PBEsol on r2SCAN geometries run on o-Hf0.5Zr0.5O2 layer with a TiN(111) electrode on each side, O vacancy (1.4 Å outside the electrode's outer plane that the polarization points away from; nearest its centre are Ti at 2.0 Å, Hf at 2.1 Å and Ti at 2.2 Å) in a stack (remark: atoms' shifts narrowly missed their lab check; one small model of the interface; the stack's own moments are left out) finished: defect-induced initial-state ΔEB(Ti 2p) for one atom at a distance of 3.7 Å from the defect center = 0.00 eV, defect-induced initial-state ΔEB(Ti 2p) for one atom at a distance of 3.8 Å from the defect center = 0.04 eV
PBEsol at r2SCAN's lattice run on sinoite (Si2N2O), substitutional P on the Si site (P_{Si}), charge state -1, C1 symmetry finished: bond length r(P–O) in the defect centre = 1.618 Å
PBE0-D3(BJ)/SMD//B3LYP-D4 run on aqueous-phase scission of the indium–nitrogen bond in InF2(H2O)-NHIn(OH)2(H2O) (a molecular model for InN) by the HF2⁻ ion, 1 M etchant, 3 extra explicit solvent waters, competing path to the lowest found, bond from metal to incoming group forms first (remark: this method missed its lab check; the metal has fewer neighbors than in many solids, so may react far more easily than its film; the metal may hold too few waters; ωB97M-V's barriers on metals are below measured ones; forms with a further bridge, which can be much lower, were left out) finished: free energy of activation ΔG_act (25 °C, max. rise from reactants or any prior minimum) = 72.8 kJ mol⁻¹
r2SCAN+rVV10//rev-vdW-DF2 run on formation of 2 O* from surface-bound O2 on the (0001) facet of Ru with CO already adsorbed at an areal density of 5.9 nm⁻², simulation cell of 1.02 nm² in the surface plane (remark: not checked against measurements; an adsorbed state may be short-lived) finished: surface reaction energy ΔE, each adsorbate in its own cell = -3.83 eV
r2SCAN+rVV10//rev-vdW-DF2 run on the reaction SiH3CH3* → SiH2CH3* + H* on Co/Si-terminated CoSi(100) precovered with 20.5 Co per nm², 1.17 nm² cell (remark: the same calculation in rev-vdW-DF2 missed its lab check on clean surfaces' barriers; the energy of spin polarization is rev-vdW-DF2's; an adsorbed state may be short-lived; only an estimate, as no saddle converged; the slab's lower magnetic state isn't used) finished: reverse barrier height, Eb,rev, from products at infinite separation on the surface = 0.73 eV
DFT-HSE06 run on a Ga vacancy near the interface of Si3N4 on the polar faces of Al0.25Ga0.75N, 3.2 Å into the Al0.25Ga0.75N from interface 1, the metal face, (0001), of Al0.25Ga0.75N against Si3N4, at a site bonded to 4 N, Fermi level at the VBM of Al0.25Ga0.75N, against α-Ga (remark: one site in one model; a broken-symmetry spin state; a hybrid's energy for a metal is a doubtful reference; not checked against measurements) finished: formation energy (q = +1) = 6.44 eV
DFT-HSE06 run on c-BP, substitutional Mn on the B site (Mn_{B}) finished: nearest-neighbour Mn–P distance, charge state +1 = 2.21 Å, off-center displacement of Mn (charge state +1) = 0.01 Å, nearest-neighbour Mn–P distance, charge state 0 = 2.18 Å, off-center displacement of Mn (charge state 0) = 0.00 Å, nearest-neighbour Mn–P distance, charge state -1 = 2.17 Å, off-center displacement of Mn (charge state -1) = 0.03 Å
G0W0@ωB97X-D3(BJ)//ωB97X-D3(BJ) run on gaseous SnOI, name: iodooxotin (remark: not checked against measurements) finished: EB of occupied level 13 (numbered from the HOMO, degenerate levels grouped) = 21.1 eV, EB of occupied level 14 (numbered from the HOMO, degenerate levels grouped) = 27.3 eV, EB of occupied level 15 (numbered from the HOMO, degenerate levels grouped) = 29.4 eV
PBEsol ΔSCF on r2SCAN+rVV10 geometries run on pristine tungsten (110) substrate, surface W atom (bonded to 10 W, and to Al of the adsorbate; level with the adsorbate-free surface's top heavy atom; one of 2 alike) beside the adsorbed product of the step AlHMe2 → AlMe2* + H*, coverage = 0.88/nm2 (remark: its lab check passed, but had no case like this; the product may have lower forms) finished: W 4f7/2 binding energy (referenced to the Fermi level, calibrated to one measured line) = 31.05 eV, W 4f7/2 BE shift from the substrate signal = -0.34 eV
r2SCAN+rVV10//rev-vdW-DF2 run on reaction Rh(EtCp)(chd)* → Rh(EtCp)* + chd* on Rh(211) precovered with 7.9 NH per nm², 1.78 nm² cell, chd: 1,3-cyclohexadiene (remark: the same calculation in rev-vdW-DF2 missed its lab check on clean surfaces' barriers; the slab's lower magnetic state isn't used; it binds differently on the clean surface) finished: ETS(covered) − ETS(clean), both relative to the gas phase = 3.45 eV
HSE06 ΔSCF on r2SCAN+rVV10 geometries run on amorphous Al2O3 with a surface fluorine density of 7.2 nm⁻², surface Al atom (bonded to F and 4 O, and to O of the adsorbate; 1.8 Å below the adsorbate-free surface's top heavy atom) beside intact adsorbed W(CO)6, coverage = 0.90/nm2 (remark: its lab check passed, but had no case like this; one small patch, and a learned potential made the glass; the surface is metastable, as it has a lower form; its calibration, in a metal, may not carry over) finished: Al 2p3/2 core-level binding energy (CLBE, from the surface's pre-adsorption vacuum level, aligned to one measured peak) = 81.93 eV
r2SCAN+rVV10 run on amorphous silicon oxycarbide with 9% C and no H (modelled as Si42C10O64), reaction Si-C + CH3OH → Si-OCH3 + H-C of one molecule with one Si-C bond, at one 1.97 Å bond picked for a low product, with the attacked Si bonded to 3 O and 1 C, and the leaving C to 4 Si at angles of 100°, 110° and 111° to the bond (remark: this method missed its lab check on reaction energies; the glass is a bond-switching model) finished: reaction energy ΔE referenced to the isolated molecule and the bare glass, negative if favorable = -2.76 eV
optB86b-vdW on r2SCAN geometries run on TiSi (Pnma), substitutional Sb on the Si site (Sb_{Si}) (remark: not checked against measurements) finished: solution energy of Sb relative to bulk Sb and bulk Si = 1.88 eV
ωB97M-V/SMD//B3LYP-D4 run on W-O bond breaking by H2O in the water-solvated WO2(OH)-OWO2OH cluster model of WO3, 3 extra explicit H2O, pure water, hydrolysis reaction (remark: this method missed its lab check; the change with temperature is unreliable; the metal has fewer neighbors than in many solids, so may react far more easily than its film; the metal may hold too few waters; ωB97M-V's barriers on metals are below measured ones; forms with a further bridge, which can be much lower, were left out) finished: free energy of activation ΔG_act (80 °C, max. rise from reactants or any prior minimum) = 36.9 kJ mol⁻¹, log10(k_Eyring/s⁻¹) per bond at 80 °C in pure water = 7.4, free energy of activation ΔG_act (160 °C, max. rise from reactants or any prior minimum) = 39.6 kJ mol⁻¹, log10(k_Eyring/s⁻¹) per bond at 160 °C in pure water = 8.2
r2SCAN+rVV10 run on Al-doped rocksalt Zn0.67Mg0.33O with Al on 8.33% of cation sites and charge-compensating cation vacancies on 4.17%, zero external stress, random alloy modelled by one Zn26Mg16Al4O48 SQS finished: Q_Bader(Zn), mean = 1.33 e, Q_Bader(Mg), mean = 1.75 e, Q_Bader(Al), mean = 2.58 e, Q_Bader(O), mean = -1.52 e
LAK on r2SCAN geometries run on amorphous gallium-zinc oxide (1:5 Ga:Zn), O atom (bonded to 4 Zn; 2.64 Å from the defect) at an O vacancy holding one H (charge -1; as H on metal; the missing O was bonded to 2 Ga and 1 Zn; nearest metals Ga at 1.4 Å, Ga at 1.6 Å, Zn at 1.7 Å, Zn at 3.2 Å and Zn at 3.3 Å) (remark: such values missed their lab check; a learned potential made the glass; it may ionize in a larger cell; metals trap two of the electrons, and in HSE06 such forms are almost never as stable as charge +1) finished: ¹⁷O QCC (C_Q) = 1.98 MHz
r2SCAN with a full core hole run on a-In–Ga–Zn–O with cation ratio In:Ga:Zn = 2:1:1, O atom (of a hydroxyl; neighbours Ga at 1.89 Å (which has 4 O), Zn at 2.17 Å (5 O), In at 2.19 Å (5 O); H at 1.012 Å; 1.01 Å from the defect) at interstitial H (charge +1; as a hydroxyl; nearest metals Ga at 2.5 Å, In at 2.6 Å, In at 2.6 Å, Zn at 2.8 Å and In at 2.9 Å) (remark: such values missed their lab check; a learned potential made the glass) finished: ΔE_onset (O K-edge XAS, relative to the same atom without the defect) = 2.09 eV, O K-edge absorption centroid shift relative to the same atom without the defect = 1.31 eV
HISS run on P-for-Ge substitution near the GeO2/Ge(001) interface, 3.6 angstroms inside the germanium from interface 1 (remark: one site in one model; shallow levels aren't counted) finished: charge state of lowest formation energy with EF at the germanium valence band edge = 1 e, stable charge state with the Fermi level at the conduction band minimum of Ge = -1 e
HISS run on monoclinic ZrO2 (P21/c), interstitial C, net spin 1 μB at charge -1 and 0 μB at charge -2, in a metastable form at charge -2 (remark: one charge is never the lowest (negative U); the host also self-traps holes; such barriers missed their lab check, and real ones can be far lower) finished: hole capture barrier from Marcus theory (initial charge state -2) = 1.91 eV
DFT-r2SCAN run on amorphous indium-gallium oxide (1:2 In:Ga), O atom (bonded to 2 In and 2 Ga; 3.06 Å from the defect) at an O vacancy (charge +2; the missing O was bonded to 2 Ga; nearest metals Ga at 2.2 Å, Ga at 2.7 Å, Ga at 2.9 Å, In at 3.4 Å and In at 3.5 Å) (remark: not checked against measurements; a learned potential made the glass; without the cell's charged background, about 0.2 eV higher per unit of positive charge; with the core hole its sign may differ) finished: initial-state oxygen 1s core-electron binding energy minus its mean value in the film without defects = 0.79 eV, O 1s binding energy shift without final-state effects, relative to the same atom in the absence of the defect = 0.15 eV
CCSD(T)//ωB97X-D3(BJ) run on formation of the CO⁺/Co(SiCl3)⁻ ion pair in electron collisions with free Co(SiCl3)(CO) molecules (remark: not checked against measurements; a ground state's spin is unsure) finished: minimum energy thermochemically required for the reaction at 0 K = 13.92 eV
HISS run on Si, Te–Se complex (Te_{Si}–Se_{Si}), net spin moment: 1 μB for charge +1, 0 μB for charge 0 (remark: depends on the cell's size; such values missed their lab check) finished: emission linewidth at 0 K for electron capture by the +1 charge state = 0.03 eV, emission FWHM at 0 K for hole capture in charge state 0 = 0.03 eV
r2SCAN+rVV10 run on one C atom on free-standing graphene with a divacancy whose 4 rim atoms are replaced by N and O in turn (remark: not checked against measurements) finished: further energy gain over its best ordinary site (at a site where it displaces an atom of the sheet, at coarser settings) = 4.02 eV
ωB97X-D3(BJ) run on the gas-phase protolysis RhCl3 + HN(CH3)2 → Rh(N(CH3)2)Cl2 + HCl (remark: a ground state's spin is unsure) finished: entropy of activation at 298 K and 1 bar (singlet pathway, from separated reactants) = -171.9 J/(mol K), change in zero-point energy on going from the free reactants to the singlet transition state = -8.6 kJ mol⁻¹